- NbO-type WN, O_N center, site fraction 1/12: MS2 density of states within about 0.4 eV of the Fermi level 0.295 states/eV per atom